Cs2PtF4Cl2 in I4/mmm, tetragonal, uniaxial strain ∥ [001]: +1%; PBEsol; elastic strain energy: 0.090 meV per atom; uniaxial stress (tension positive): 0.127 GPa
Cd6MgS7 in R3m; r²SCAN; minimum optical phonon frequency ω_min at the Γ point (imaginary modes negative): 23.13 cm⁻¹